LAK on r2SCAN geometries predicts that an H atom (neighbours In at 1.74 Å (which has 4 O), Zn at 2.19 Å (4 O); nearest O at 2.75 and 2.76 Å) at interstitial H (charge -1; as H on metal; nearest metals In at 1.7 Å, Zn at 2.2 Å, Ga at 3.0 Å, In at 3.1 Å and In at 3.5 Å) in amorphous In-Ga-Zn oxide (In:Ga:Zn = 10:1:1) (remark: such values missed their lab check, which had only other elements; a learned potential made the glass; usually not the lowest form at this charge; includes a lasting rearrangement of the glass) has a C_Q (e²qQ/h) of ²H of 0.066 MHz and an asymmetry parameter of the nuclear quadrupole interaction of 0.04.
DD-RSH-CAM gives Na on Al's site in alpha-Al2O3 (R-3c) (remark: the host's gap may be too wide) an ε(0/-1) − Ev of 2.56 eV.
DD-r2SCAN predicts that Ge-site Mg (Mg_Ge) in quartz-type germanium dioxide (spin-polarized, total moment 0 μB at charge state 0 and 1 μB at charge state -1, not the lowest-energy structure but a metastable one at charge state 0) (remark: it has rearranged away from the named sites; a lower electronic state was found; one vibration describes it poorly; from an extrapolated curve; such barriers missed their lab check, and real ones can be far lower) has a classical electron capture barrier at charge 0 from the configuration coordinate diagram of 0.00 eV, a Marcus barrier for electron capture in charge state 0 of 0.04 eV and a ΔEb for h⁺ capture (Marcus), initial charge state -1 of 0.10 eV.
ωB97M-V//r2SCAN+rVV10 gives Sn(NMe2)4 adsorbed on a free monolayer of h-BN (not dissociated, surface concentration 0.74E14 cm-2) (remark: not checked against measurements) an adsorption energy (negative if bound) of -0.80 eV.
DD-PBE0 on r2SCAN geometries gives Mn_i in amorphous HfO2 (q = +1 e, Fermi level in mid-gap, arithmetic mean over the global-minimum sites of the cells) (remark: not checked against measurements; a learned potential made the glass; an electronic state is unsure; the glass settled further in some cells; charge or spin leaves the guest in some cells) a solution energy referenced to the isolated Mn atom of -2.60 eV.
r2SCAN+rVV10 gives the Mo/o-Hf0.5Zr0.5O2/Mo stack in short circuit ((001)-oriented Pca2_1 film, (110)-oriented metal) (8 cation planes thick, ordered alloy, bcc Mo strained to fit the film, abrupt single-domain model, polarization counted from cubic fluorite, with Mo in place of all the outermost cations and 1 O added for each outermost cation at its top interface) (remark: not checked against measurements) a top-electrode voltage at which both polarization states are equally stable (to first order) of 1.09 V.
r2SCAN on r2SCAN+rVV10 geometries predicts that a Cl atom (in ClP; bonded to P) of the adsorbed product of the step O-H* + O-PCl2* → (O)2PCl* + HCl (earlier: PCl3 binds at O-H and loses Cl as HCl) on OH-terminated amorphous SiO2 (4.1 OH nm⁻²) (adsorbed at a surface density of 0.69 × 10¹⁴ per cm²) (remark: one small patch, and a learned potential made the glass; the surface is metastable, as it has a lower form; the product may have lower forms) has a Bader atomic charge q(Cl) in the electronic ground state of -0.56 e, a Cl Bader charge (core-hole state, incl. hole charge) of 0.11 e and a Bader electrons gained by the adsorbate upon core-hole creation (overestimates the charge transfer) of 0.23.
r2SCAN molecular dynamics gives one impact of a neutral 5 eV H atom on bare Ru(0001) (incident along the normal, on a line that passes 0.77 Å from Ru at the top and 1.30 Å from Ru 2.0 Å below the top, slab at 0 K) (remark: not checked against measurements; one trajectory, not a mean; leaves out the loss to the electrons, which may be larger) a number of target bonds broken and not re-formed of 0.00.
r2SCAN on HSE06 geometries gives a Ba–F defect pair (Ba_Hf–F_i) in monoclinic hafnium oxide (#14) (charge 0, spin 1/2, about C1 symmetry, nucleus: F with 3 Hf at 2.17 to 2.66 Å, 2 O at 2.27 to 2.37 Å and 1 Ba at 2.40 Å, part of the defect, 3.02 Å from the atom with the most spin) (remark: a lower, rearranged state exists) a site spin magnetisation (Voronoi-cell integration) of 0.000 electrons.
HSE06 on r2SCAN geometries predicts that an O atom (bonded to 3 Ga; to 4 Ga without the defect; 3.06 Å from the defect) at interstitial H (charge -1; as a hydroxyl; nearest metals Ga at 2.3 Å, Ga at 2.5 Å, Ga at 2.6 Å, Zn at 2.7 Å and Ga at 2.9 Å) in a-GaZnO (Ga:Zn = 5:1) (remark: such values missed their lab check; a learned potential made the glass; metals trap two of the electrons) has an oxygen-17 quadrupolar coupling C_Q of -5.49 MHz.
HSE06 predicts that an O–O defect pair (O_i–O_i) in beta-silicon nitride (spin-polarized, total moment 0 μB at charge state 0 and 1 μB at charge state -1, not the lowest-energy structure but a metastable one at charge state 0) (remark: such values missed their lab check) has an emission linewidth at 0 K for electron capture by the 0 charge state of 0.60 eV.
HISS predicts that the oxygen vacancy with added fluorine near the interface between Al2O3 and (001) germanium (0.4 Å deep in a-Al2O3 from interface 1 (top (001) surface of Ge)) (remark: one site in one model; includes a wider rearrangement of the stack; its depth differs with its charge; not checked against measurements) has a F binding energy with respect to the isolated atom, Fermi energy at the conduction-band edge of Ge (positive if binding is favourable) of 4.31 eV.
HSE06 ΔSCF gives an O atom (bonded to 1 Si at 1.60 Å and 1 Al at 1.67 Å with an angle of 140°; bonded to the added Al; 3.7 Å into the amorphous SiO2 from the interface) at a Si dangling bond (backed by three O) with Al in place of the Si (charge 0; 3.2 Å into the amorphous SiO2 from the interface) in a stack of Si(001)–SiO2 interface (remark: atoms' shifts narrowly missed their lab check; one small model of the interface) a defect-induced shift in the O 1s binding energy of the same atom of -0.34 eV.
ωB97X-D3(BJ) predicts that gaseous TaH2Br3 has a μ of 0.52 D.
r²SCAN predicts that an In atom (neighbours O at 2.07, 2.13, 2.15, 2.17 and 2.17 Å; nearest metal Ga at 3.08 Å; 3.81 Å from the defect) at interstitial H (charge +1; as a hydroxyl; nearest metals Zn at 2.6 Å, In at 2.6 Å, In at 2.7 Å, Zn at 2.9 Å and Ga at 3.2 Å) in InGaZnO4 quenched into the amorphous state at 270 K ps⁻¹ (remark: not checked against measurements; a learned potential made the glass; includes a lasting rearrangement of the glass; without the cell's charged background, about 0.2 eV higher per unit of positive charge; with the core hole its sign may differ) has an In 1s BE shift (initial state only) vs. mean In BE of the defect-free film of 0.33 eV and an initial-state In 1s core-level shift (CLS) from the same atom's binding energy in the pristine structure of 0.26 eV.
harmonic transition-state theory on RPBE//rev-vdW-DF2 gives ZnI_ads + H_ads → Zn_ads + HI_ads on the (111) surface of copper (remark: an adsorbate has partly split; only an estimate, as no saddle converged) a log10 of the forward rate coefficient in s⁻¹ per surface site at 200 °C, for unit coverages of the reactants of -1.0, a log10 of the forward rate coefficient in s⁻¹ per surface site at 300 °C, for unit coverages of the reactants of 1.7 and a log10 of the forward rate coefficient in s⁻¹ per surface site at 400 °C, for unit coverages of the reactants of 3.6.
DD-PBE0 on HSE06 geometries gives a Fe–S defect pair (Fe_Ga–S_N) in gallium nitride (GaN) (charge +1, spin 5/2, about C3v symmetry, nucleus: Ga with 4 N at 1.94 to 1.96 Å, 3.23 Å from the atom with the most spin, mean of 6 alike) (remark: the isotropic part lacks core polarization) an isotropic hyperfine parameter a(⁶⁹Ga) of 8.14 MHz and a b(⁶⁹Ga) (axial hf term, A∥ = a + 2b) of 1.19 MHz.
r²SCAN predicts that Si-site Mg next to Si-site vanadium in 4H-silicon carbide (4H structure, net charge 0, Cs-symmetric geometry) has a ⟨d(Mg–C)⟩ (defect Mg, 4 neighbors, 96-site cell, 1 k-point) of 2.099 Å and a total spin magnetic moment of 1 μ_B.
LAK with a full core hole on r2SCAN geometries predicts that an O atom (neighbours In at 2.08 Å (which has 5 O), In at 2.20 Å (6 O), In at 2.22 Å (5 O), In at 2.34 Å (5 O); 2.47 Å from the defect) at an O vacancy (charge +2; the missing O was bonded to 3 In and 1 Zn; nearest metals In at 2.2 Å, In at 2.4 Å, Zn at 2.7 Å, In at 2.7 Å and Zn at 2.9 Å) in amorphous In-Ga-Zn oxide (In:Ga:Zn = 3:1:1) (1 eV broadening, energy scale calibrated to ZnO's measured peak) (remark: not checked against measurements; a learned potential made the glass) has an absolute height of the 1st of 4 peaks in the oxygen K-edge absorption spectrum of 1.12 Mb, a σ_abs at O K-edge peak 2 of 4 of 0.73 Mb, an O K-edge absorption cross section at the 3rd of 4 peaks of 0.58 Mb and a cross section at the 4th of 4 maxima in the O K-edge XANES of 0.46 Mb.
r²SCAN gives Pd on Ge's site in diamond-cubic Ge (Fd-3m) (net spin 1 μB at charge +1 and 0 μB at charge 0) (remark: the spin is unsure; one charge would lose its carrier to a band; such values missed their lab check) an emission linewidth at 0 K for electron capture by the +1 charge state of 0.02 eV.
r²SCAN gives an O atom (bonded to 2 In and 2 Zn; to 1 In and 2 Zn without the defect; 3.24 Å from the defect) at an O vacancy (charge +2; the missing O was bonded to 3 In and 1 Zn; nearest metals In at 2.1 Å, In at 2.4 Å, In at 2.7 Å, Zn at 2.8 Å and Zn at 3.4 Å) in amorphous oxide with a metal composition of In:Ga:Zn = 2:1:3 (remark: not checked against measurements; a learned potential made the glass; includes a lasting rearrangement of the glass; without the cell's charged background, about 0.2 eV higher per unit of positive charge; with the core hole its sign may differ) an O 1s BE shift (initial state only) vs. mean O BE of the defect-free film of 0.19 eV and an initial-state O 1s core-level shift (CLS) from the same atom's binding energy in the pristine structure of 0.60 eV.
ωB97M-V/SMD//B3LYP-D4 gives the aqueous cleavage of the Ge-Ge bond of Ge(OGeH3)3-GeH3 (a cluster model of germanium under its native oxide) by F⁻ (extra explicit waters: 3, etchant: 1 M, mechanism: associative) (remark: this method missed its lab check; no saddle was found, so a constrained structure stands in for it) a relative Gibbs energy of TS2 (Ge-Ge cleavage, 25 °C, separated reactants = 0) of 130.4 kJ/mol.
PBEsol predicts that the band of the rock of CH2 bonded to C and Ir (mixed with the skeletal bend at C bonded to three C and Ru; one mode per cell) at the reacting site after the step Ru(EtCp)2 → C14H17Ru* + H* (Ru(EtCp)2 dissociates at a C-H bond of an ethyl's CH3) on Ir(111)-(2×2)-O (fcc hollow, 1/4 ML) (A_cell = 1.0 nm²) (remark: such values missed their lab check in r2SCAN+rVV10; the product may have lower forms) has a vibrational frequency in the harmonic approximation of 626 cm^-1.
PBE0-D3(BJ)//ωB97X-D3(BJ) gives the pre-reactive complex for the oxidative addition reaction NiCl2 + N2H4 → Ni(NH2)2Cl2 in the gas phase (in the S = 1 spin state) (remark: not checked against measurements) a ΔH(298 K) relative to separated reactants of -132.7 kJ/mol.
HSE06 gives a C atom (bonded to 1 C at 1.64 Å and 3 Si at 1.90 to 1.92 Å; 3.2 Å from the defect's centre; 1.3 Å into the 4H-SiC from the interface at the Si face (0001) of 4H-SiC) at a regular C-C bond with added 2 H (charge +2; 0.1 Å into the 4H-SiC from the interface at the Si face (0001) of 4H-SiC) in a stack of model 4 of a 4H-SiC slab with SiO2-covered polar surfaces (remark: one small model of the interface; a bond of the stack has broken; the named bond stays whole, and another breaks) a q_C (IAO, ground state) of -0.80 e.
r2SCAN-D4/SMD//B3LYP-D4 gives the reaction of HF with Ga(OH)2(H2O)–AsH2 (model compound for GaAs) that cleaves the Ga–As linkage in aqueous solution (no additional explicit waters, 1 M etchant, path with the incoming group binding the metal first) (remark: this method missed its lab check; in ωB97M-V/SMD it lies below a neighboring minimum, so is no barrier from that side; the vibrations don't confirm a saddle; includes the metal's uptake of water; the metal may hold too few waters) a G_rel of the 3rd TS (Ga-As bond-breaking step, T = 25 °C, zero at isolated reactants) of -18.5 kJ/mol.
harmonic transition-state theory on rev-vdW-DF2 gives SiH2Cl2(a) → SiH2Cl(a) + Cl(a) on Si-terminated NbSi2(10-12) predosed to a coverage of 16.3 F atoms/nm² (lateral cell area: 1.53 nm²) (remark: this method missed its lab check on clean surfaces' barriers; the layer has a lower arrangement that the search missed; the barrier may be far too high, as the path may not begin at the reactant's lowest pose; the surface itself rearranges; counts from the reactant's rearranged layer; the top may be too high, as its layer is in a higher form than the reactant's; may include a further rebuilding of the surface) a log10(sr) at 300 °C, with sr the reactive sticking coefficient without blocking by the layer of -49.0.
rev-vdW-DF2 predicts that the reaction Rh(hfac)(CO)2(g) + 5/2 H2(g) + 5 O2(g) → Rh(s) + 7 CO2(g) + 6 HF(g) (hfac: hexafluoroacetylacetonate) (remark: this method missed its lab check, putting depositions too far uphill) has a reaction energy (electronic) of -24.46 eV, a free energy change of the reaction at 200 °C, 1 bar of each gas of -27.19 eV, a free energy change of the reaction at 300 °C, 1 bar of each gas of -27.83 eV and a free energy change of the reaction at 400 °C, 1 bar of each gas of -28.46 eV.
r²SCAN gives an O atom (bonded to 1 In and 3 Zn; 3.40 Å from the defect) at an O vacancy (charge 0; the missing O was bonded to 4 Zn; nearest metals Zn at 1.6 Å, Zn at 1.8 Å, Zn at 1.9 Å, Zn at 2.6 Å and Ga at 3.5 Å) in amorphous In-Ga-Zn oxide (In:Ga:Zn = 1:3:6) (remark: not checked against measurements; a learned potential made the glass; with the core hole its sign may differ) an O 1s BE shift (initial state only) vs. mean O BE of the defect-free film of 0.15 eV and an initial-state O 1s core-level shift (CLS) from the same atom's binding energy in the pristine structure of -0.08 eV.
LAK on r2SCAN geometries gives an O atom (neighbours Zn at 1.88 Å (which has 4 O), Ga at 1.92 Å (5 O), Zn at 1.95 Å (4 O); 2.62 Å from the defect) at interstitial H (charge -1; as H on metal; nearest metals Ga at 1.5 Å, Zn at 2.8 Å, Zn at 2.9 Å, Ga at 3.1 Å and Ga at 3.2 Å) in a-GaZnO (Ga:Zn = 1:1) (remark: such values missed their lab check; a learned potential made the glass; usually not the lowest form at this charge) an oxygen-17 quadrupolar coupling C_Q of 4.02 MHz and an asymmetry parameter of the nuclear quadrupole interaction of 0.03.
LAK with a full core hole on r2SCAN geometries gives an O atom (neighbours In at 2.08 Å (which has 5 O), In at 2.13 Å (6 O), In at 2.27 Å (6 O), In at 2.47 Å (7 O)) in a-InGaO (In:Ga = 2:1) (defect-free quenched configuration #8, spectral broadening 1 eV, measured ZnO peak used as the energy calibration standard) (remark: such values missed their lab check; a learned potential made the glass) an oxygen K-edge XAS onset (0.25 Mb cross-section threshold) of 531.43 eV, a center of gravity of the O K-edge absorption from 528 to 548 eV of 538.22 eV, a position of the 1st of 4 absorption peaks at the O K edge of 533.3 eV, an O K-edge absorption peak energy (2nd of 4 peaks) of 536.9 eV, an O K-edge photoabsorption peak location (no. 3 of 4) of 543.6 eV and a position of the 4th of 4 absorption peaks at the O K edge of 547.2 eV.
r²SCAN gives a freestanding 1.06-nm-thick (110)-oriented thin film of intermetallic OsAl (#221) (thickness of 5 atomic planes) a relaxed interlayer distance between layers 1 and 2 from the top of 2.123 Å, a relaxed interlayer distance between layers 2 and 3 from the top of 2.106 Å and a relaxed interlayer distance between layers 3 and 4 from the top of 2.106 Å.